Simulation summary

Q: What does BEEF-vdW on rescaled rev-vdW-DF2 geometries give for the Pt_Rh substitutional defect 3.3 Å beneath the Si-terminated MnP-type RhSi(011) surface (axes chosen so that b < a < c) (remark: the same calculation in rev-vdW-DF2 missed its lab check on pure metals)?
A: The substitution energy (Pt taken from solid Pt, Rh returned to solid Rh) is 0.19 eV.

Q: What does RPBE on rescaled rev-vdW-DF2 geometries give for Sb in place of one Ru atom 3.9 Å below the stepped Ru(10-15) surface (remark: the same calculation in rev-vdW-DF2 missed its lab check on pure metals)?
A: The substitution energy (Sb taken from gaseous SbH3 minus 3/2 H2, Ru returned to solid Ru) is -0.16 eV.

Task: estimate the RPBE on r²SCAN geometries result for Rh on Ta's site in amorphous Ru37Ta37N26 (mean over sites) (remark: not checked against measurements; a learned potential made the glass; only 2 sites gave a value).
Answer: substitution energy (against bulk Rh and bulk Ta) 1.58 eV

Q: What does PBEsol on r²SCAN geometries give for Be_Ta in a-TaN (averaged over the different sites) (remark: not checked against measurements; a learned potential made the glass)?
A: The substitution energy (against bulk Be and bulk Ta) is 1.06 eV.

Q: What does r²SCAN+rVV10 on rescaled rev-vdW-DF2 geometries give for Ni substituting for one Mo atom at a depth of 1.1 Å in Si-terminated tetragonal MoSi2(112) (remark: the same calculation in rev-vdW-DF2 missed its lab check on pure metals; metastable, as a structure with a displaced host atom lies lower)?
A: The substitution energy (Ni taken from ferromagnetic solid Ni, Mo returned to solid Mo) is 1.38 eV and the segregation energy (from the like site 5.0 Å deep, negative if this site is favored) is -0.77 eV.

Q: What does RPBE on r²SCAN geometries give for Ti_Nb in a-NbN (averaged over the different sites) (remark: not checked against measurements; a learned potential made the glass)?
A: The substitution energy (against bulk Ti and bulk Nb) is -0.97 eV.

Q: What does BEEF-vdW on rescaled rev-vdW-DF2 geometries give for Ga-substituted Al3Ti(110) (Al-terminated, one Al → Ga, site depth 5.4 Å) (remark: the same calculation in rev-vdW-DF2 missed its lab check on pure metals)?
A: The substitution energy (Ga taken from gaseous GaH3 minus 3/2 H2, Al returned to solid Al) is -1.27 eV.

Q: What does rev-vdW-DF2 give for As in place of one Si atom 2.8 Å below the Si/Ti-terminated C54-TiSi2(131) surface (axes a < b < c) (remark: this method missed its lab check on pure metals)?
A: The substitution energy (As taken from gaseous AsH3 minus 3/2 H2, Si returned to solid Si) is -0.82 eV and the segregation energy (from the like site 4.6 Å deep, negative if this site is favored) is 0.06 eV.

Task: estimate the r²SCAN+rVV10 on rescaled rev-vdW-DF2 geometries result for Ge in place of one Cu atom 2.1 Å below the Cu(111) surface (remark: the same calculation in rev-vdW-DF2 missed its lab check on pure metals).
Answer: substitution energy (Ge taken from solid Ge, Cu returned to solid Cu) 0.08 eV and segregation energy (from the like site 4.1 Å deep, negative if this site is favored) 0.09 eV

Q: What does r²SCAN+rVV10 on rescaled rev-vdW-DF2 geometries give for substitutional N at the Ru site 4.2 Å below the Al/Ru-terminated RuAl(110) surface (N moves off-site on relaxation) (remark: the same calculation in rev-vdW-DF2 missed its lab check on pure metals; the slab may have a lower magnetic state)?
A: The substitution energy (N taken from gaseous NH3 minus 3/2 H2, Ru returned to solid Ru) is 2.95 eV.

Task: estimate the rev-vdW-DF2 result for Si/Ti-terminated TiSi(210) with one Si atom 3.4 Å below the surface replaced by O (axes b < c < a, O relaxes off the site) (remark: this method missed its lab check on pure metals).
Answer: substitution energy (O taken from gaseous H2O minus H2, Si returned to solid Si) 0.06 eV and segregation energy (from the like site 5.0 Å deep, negative if this site is favored) -0.36 eV

Q: What does r²SCAN+rVV10 on rescaled rev-vdW-DF2 geometries give for Al/Sc-terminated Al3Sc(111) with one Al atom 2.5 Å below the surface replaced by B (remark: the same calculation in rev-vdW-DF2 missed its lab check on pure metals)?
A: The substitution energy (B taken from gaseous BH3 minus 3/2 H2, Al returned to solid Al) is 0.99 eV and the segregation energy (from the like site 4.9 Å deep, negative if this site is favored) is -0.15 eV.